Crystal & Space group & Method & Result \\
\hline
PuP2S6 & P42/m & r2SCAN+rVV10 shifted to the HSE06 gap & n⊥c (λ = 589 nm) 2.09; c-axis refractive index at 589 nm 2.77 \\
Ca6Bi2AsP & P21/c & r2SCAN shifted to the HSE06 gap + spin-orbit coupling & refractive index nb at 589 nm 3.94; principal refractive index at 589 nm (7° from a) 3.94; refractive index approximately perpendicular to (001) at a wavelength of 589 nm 4.02 \\